Simulation summary

Cu5 Ni2 (space group #12) | DFT-r2SCAN | density of states within about 0.2 eV of the Fermi level: 0.491 states/eV per atom